Calculated properties

formula & theory & valence offset (film less substrate) [eV] & conduction offset (film less substrate) [eV] \\
\hline
NaMgF3 (010)/AlGa3N4 (010) [wurtzite (11-20)] heterostructure & r2SCAN+rVV10 with HSE06 band edges & -4.25 & 1.62 \\
Fm-3m NaI(100) on Pa-3 MgSe2(100) & r2SCAN+rVV10 with HSE06 band edges & -0.972 & 0.831 \\
NaCl (100)/CaMg2Sb2 (0001) heterostructure & r2SCAN+rVV10 with HSE06 band edges & -4.90 & 0.613 \\
Pmn21 Cu2ZnSiS4(010) on P-4m2 InGaSb2(100) [zincblende (110)] & r2SCAN+rVV10 with HSE06 band edges & -1.23 & 1.36 \\